DFT results

According to RPBE//rev-vdW-DF2, the reaction Ru(C6H6)(chd)* → Ru(cyclo[CCHCHCHCHCH])(chd)* + H* on Ru(10-15) precovered with 5.9 CO per nm² (1.69 nm² cell, chd: 1,3-cyclohexadiene) (remark: an adsorbate's ring lies on the surface, and has nearly left its metal) has an activation energy (Ea) relative to the adsorbed reactant state of 0.57 eV.

At the optB88-vdW//rev-vdW-DF2 level, the surface reaction CH2CCH(CH2)O_ads → CH2CH(O)CCH_ads + H_ads on single-crystal Rh(100) (remark: the same calculation in rev-vdW-DF2 missed its lab check) shows an activation energy (Ea) relative to the adsorbed reactant state of 0.34 eV.

At the r²SCAN+rVV10//rev-vdW-DF2 level, the surface reaction NH3_ads → NH2_ads + H_ads on single-crystal Ir(100) (remark: the same calculation in rev-vdW-DF2 missed its lab check) shows an activation energy (Ea) relative to the adsorbed reactant state of 1.04 eV and a transition-state energy relative to the gas-phase reactant of -0.51 eV.

At the RPBE//rev-vdW-DF2 level, the SiH3CH3* → CH3* + SiH3* step on a mixed Ni/Si-terminated NiSi(111) slab carrying 1.7 co-adsorbed CH2CHCH2 per nm² (1.16 nm² cell) (remark: the reactant is unbound in this method, so this means little) shows an activation energy (Ea) relative to the adsorbed reactant state of 1.30 eV.

According to rev-vdW-DF2, the bond scission CH3CH2I(a) → CH3CHI(a) + H(a) on Mo(110) with an ethylbenzene adlayer of 1.7 molecules/nm² (1.75 nm² cell, PhEt: ethylbenzene) (remark: this method missed its lab check on clean surfaces' barriers; the barrier may be far too high, as the path may not begin at the reactant's lowest pose; the layer rearranges into a higher form than its reference, and a lower one may exist; the search may have missed a lower arrangement of the layer; the path may rise further; only an estimate, as no saddle converged; further bonds break past the saddle; the top lies below the separated reactants or products) has an activation energy (Ea) relative to the adsorbed reactant state of 0.52 eV.